{"compound": "Bi2ZnB2O7", "space_group": "Pba2", "method": "r²SCAN", "stiffness coefficient c44 [GPa]": 58.8, "stiffness coefficient c55 [GPa]": 57.8, "stiffness coefficient c66 [GPa]": 48.6}
{"compound": "Zn3MgS4", "space_group": "Pm", "method": "r²SCAN", "stiffness coefficient c46 [GPa]": 0.0}
{"compound": "VInMg2O6", "space_group": "R3", "method": "r²SCAN", "stiffness coefficient c11 [GPa]": 278, "stiffness coefficient c12 [GPa]": 119, "stiffness coefficient c13 [GPa]": 85.8, "stiffness coefficient c33 [GPa]": 262, "stiffness coefficient c44 [GPa]": 58.6, "stiffness coefficient c14 [GPa]": 16.4}
{"compound": "Cu3TeS3Cl", "space_group": "R3m", "method": "r²SCAN", "stiffness coefficient c11 [GPa]": 96.7, "stiffness coefficient c12 [GPa]": 42.1, "stiffness coefficient c13 [GPa]": 39.2, "stiffness coefficient c33 [GPa]": 111, "stiffness coefficient c44 [GPa]": 8.7, "stiffness coefficient c14 [GPa]": -4.8}